Calculated properties

We ran DD-RSH-CAM on a Pd-for-B substitution in Al7BN8 (Cm) (atomically ordered alloy) (remark: less sure for a partly filled d or f shell) and found that its transition level above valence band (-2/-3) is 4.73 eV and its transition level below conduction band (-2/-3) is 1.16 eV.

When the Sb primary knock-on atom (PKA) in diantimony tritelluride (Sb2Te3) (tetradymite-type (R-3m), 6-fold Te coordination of the PKA, 140 atoms, 0 K, r2SCAN+rVV10 lattice constants, PKA launched ~3° from the reversed direction of one bond, 3° from the nearest PKA→neighbour bond vector, polar angle 127° from c, passing 0.2 Å from the Te atom 3.2 Å along its path) is calculated with r2SCAN molecular dynamics (remark: not checked against measurements), the threshold displacement energy (for any lasting damage) is 21.6 eV and the threshold displacement energy (for a Frenkel pair, not necessarily of the struck atom) is 21.6 eV.

We ran r2SCAN+rVV10 on HBr-treated bixbyite Y2O3(111) (bare before treatment, 0.5 HBr/nm² adsorbed) (surface area of 1.94 nm² per cell) (remark: from a provisional projection) and found that its mean H-O ICOHP (added H bonded to 1 O) is -9.34 eV and its mean H-O bond order ICOBI (added H bonded to 1 O) is 0.81.

We ran rev-vdW-DF2 on the reaction N2H4* → 2 NH2* on Ru(10-15) precovered with 1.2 dmbd per nm² (1.69 nm² cell, dmbd: 2,3-dimethylbutadiene) (remark: this method missed its lab check on clean surfaces' barriers) and found that its activation barrier from the adsorbed reactant is 0.44 eV and its reverse activation barrier from the separately adsorbed products is 2.99 eV.

We ran r2SCAN on Ca on In's site next to a vacancy of In in zinc-blende InP (F-43m) (in the lowest form on its migration path) (remark: the pair may not be bound; a rival form or path lies close; an unsure charge correction; this method missed its lab check) and found that its relaxation volume (charge -4, Fermi level at the valence band top) is -7.0 Å³ and its relaxation volume (charge -4, Fermi level at the conduction band bottom) is -61.8 Å³.

When dissolved Fe in NiSi2 (Fm-3m) (rich limits set by the pure elements or spontaneous vacancies, ignoring other compounds) is calculated with PBEsol on r2SCAN geometries (remark: not checked against measurements), the equilibrium activation energy of diffusion as an interstitial, from its most stable site (Ni-rich) is 4.34 eV and the equilibrium activation energy of diffusion as an interstitial, from its most stable site (Si-rich) is 5.69 eV.

When C at an interstitial site next to the Hf vacancy in Al-Hf compound Al3Hf (I4/mmm) (D0_22 structure) is calculated with PBEsol + defect scattering theory (remark: not checked against measurements; probably only metastable against splitting into two defects), the residual resistivity in the dilute limit (averaged over directions) is 32.5 μΩ cm per at.%.

We ran PBE0-D3(BJ)/SMD//B3LYP-D4 on the aqueous cleavage of the Si-Ge bond of SiH(GeH3)(OH)-GeH3 (a cluster model of SiGe) by HF2⁻ with NH4⁺ (3 further explicit waters, etchant at 1 mol/L, its parts already together, associative path) (remark: this method missed its lab check; ωB97M-V's barriers for Ge and SiGe are far above those from measured etch rates) and found that its Gibbs energy barrier at 25 °C (largest rise from the reactants or any minimum reached first) is 59.2 kJ/mol and its log10 of the Eyring rate per bond in s⁻¹ (25 °C, 1 mol/L of preassociated etchant) is 2.4.

When a Ga atom (bonded to 4 O; 3.99 Å from the defect) at interstitial H (charge -1; as a hydroxyl; nearest metals Zn at 2.3 Å, Ga at 2.4 Å, Ga at 2.5 Å, Zn at 2.6 Å and Ga at 3.3 Å) in amorphous gallium-zinc oxide (2:1 Ga:Zn) is calculated with HSE06 on r2SCAN geometries (remark: such values missed their lab check; a learned potential made the glass; it may ionize in a larger cell; metals trap two of the electrons), the quadrupole coupling C_Q of ⁷¹Ga is -11.4 MHz.

We ran r2SCAN molecular dynamics on the recoil ejection of NH3 from the surface of reconstructed amorphous Si3N4 with NH2 and NH, plus 3.4 HCl per nm² (COM kick to NH3 along the outward normal, E_recoil = 4.206 eV, 1 N-Si bond to slab, group's N at depth 2.00 Å from topmost atom, A_cell = 1.16 nm², T = 0 K, one run) (remark: may be off, as the trajectory didn't conserve energy well; a learned potential made the glass) and found that its greatest force pulling the NH3 back is 3.06 eV/Å, its rise of the NH3 at the greatest force is 0.44 Å, its angle of its flight from the normal (as the NH3 comes clear) is 27 degrees, its kinetic energy of its lateral motion (as the NH3 comes clear) is 0.06 eV, its kinetic energy of its rotation and vibration (as the NH3 comes clear) is 0.13 eV and its kinetic energy of the slab (as the NH3 comes clear) is 0.75 eV.

We ran DD-PBE0 on interstitial H in amorphous In-Mg oxide (In:Mg = 5:1) (remark: a learned potential made the glass; the activation energy is too high, to judge by measurements on In-Ga-Zn oxides) and found that its standard deviation over samples of the long-range migration barrier from the deepest site (charge +1) is 0.22 eV.

When free-standing wz-GaN(0001) (bulk space group P6_3mc, thickness of 6 cation layers) (2×2 cell, adsorbates: NH2⁻ (positive face) and H⁺ (negative face), coverage 2 per 35 Å² on each face) is calculated with PBEsol on r2SCAN+rVV10 geometries (remark: not checked against measurements; unsure, as the film's gap is nearly or fully closed in r2SCAN+rVV10; sensitive to the arrangement of H), the vacuum level at the polarization's positive face minus that at its negative face is -3.09 eV.